cubic CaVO3, same cell size and shape as SrVO3 | PBEsol+DMFT | maximum long-time d-shell magnetic moment in the paramagnetic phase 0.400 μ_B | largest instantaneous d-shell moment m_inst 1.578 μ_B | effective mass enhancement 1.654
Ir12FeCo2 (space group I4/m) | PBEsol+DMFT | maximum long-time d-shell magnetic moment in the paramagnetic phase 1.661 μ_B | largest instantaneous d-shell moment m_inst 2.348 μ_B | effective mass enhancement 1.607
Fe5Co2Ni (space group R3m) | PBEsol+DMFT | maximum long-time d-shell magnetic moment in the paramagnetic phase 2.186 μ_B | largest instantaneous d-shell moment m_inst 2.555 μ_B
MoCrPt6 (space group P4/mmm), (100) biaxial strain, ε = +2% | PBEsol+DMFT | maximum long-time d-shell magnetic moment in the paramagnetic phase 3.995 μ_B | largest instantaneous d-shell moment m_inst 4.136 μ_B
TmMn2Ge2 (space group I4/mmm), +1.5% biaxial strain in the (110) plane | PBEsol+DMFT | maximum long-time d-shell magnetic moment in the paramagnetic phase 2.310 μ_B | largest instantaneous d-shell moment m_inst 2.844 μ_B
FeTi2Si2 (space group Immm) | PBEsol+DMFT | maximum long-time d-shell magnetic moment in the paramagnetic phase 0.325 μ_B | largest instantaneous d-shell moment m_inst 1.747 μ_B | effective mass enhancement 1.314
full-Heusler MnCo2Sn | PBEsol+DMFT | maximum long-time d-shell magnetic moment in the paramagnetic phase 3.513 μ_B | largest instantaneous d-shell moment m_inst 3.670 μ_B
Ba2MnP2O8 (space group C2/m) | PBEsol+DMFT | maximum long-time d-shell magnetic moment in the paramagnetic phase 4.852 μ_B | largest instantaneous d-shell moment m_inst 4.866 μ_B